Computed values

With LDA, we obtain for an R-type MoSe₂ homobilayer with AbA BcB stacking (at +1% biaxial strain, sites lettered from the bottom, anions in capitals) (remark: not checked against measurements) an energy of the valence band top measured from the vacuum level above of -5.265 eV and a CB edge position vs. top vacuum level of -4.221 eV.

With HSE, we obtain for one N atom replacing one O atom in amorphous In-Ga-Zn oxide (In:Ga:Zn atomic ratio 3:1:1) (at an O site originally bonded to Ga at 1.86 Å, Zn at 2.06 Å, In at 2.34 Å, In at 2.48 Å) (remark: a learned potential made the glass; not checked against measurements, and a related check on crystals missed; one site in one model) a reaction energy ΔE for V_O (charge 0) + ½N₂ → filled site (charge -1) with E_F at the conduction band minimum (negative if favourable) of 0.67 eV and a reaction energy ΔE for V_O (charge +2) + ½N₂ → filled site (charge -1) with E_F at the conduction band minimum (negative if favourable) of 2.47 eV.

With transition-state theory on optB88-vdW//r²SCAN+rVV10, we obtain for the reaction [C5H7O2]* + MoO2Br2 → Br* + [C5H7O2]MoO2Br* at a full inhibitor layer of acetylacetone (enol) (bound by Hacac → C5H7O2* + ½ H2; 3.3 per nm²) on bare Mo(110) (1.54 nm² cell, gas at 10 Pa) (remark: not checked against measurements; from a constrained structure, not a true saddle; the adsorbed precursor is ionized, so this holds only at about one per cell; the product can fall back, so it assumes a further step that takes 1 s; the true top may be higher; with estimated vibrations) a log10 of the site-normalised net rate (s⁻¹) at 250 °C, parallel reactions not considered of -11.9, a log10 of the site-normalised net rate (s⁻¹) at 400 °C, parallel reactions not considered of -12.4 and a log10 of the site-normalised net rate (s⁻¹) at 550 °C, parallel reactions not considered of -12.8.

With r²SCAN, we obtain for H in an interstitial position neighboring H in an interstitial position (Hᵢ–Hᵢ) in elemental silicon (Si) (charge 0, nearly D2d symmetry, local vibrational mode: the 4th highest of 4, mainly a rattling of the whole H2 molecule) a KE(H)/KE(mode) for one of the defect's two H atoms of 0.47, a fraction of the mode's kinetic energy on the other of the two defect H atoms of 0.46 and an angle between ⟨100⟩ and the displacement of one of the two H atoms in the defect of 11 deg.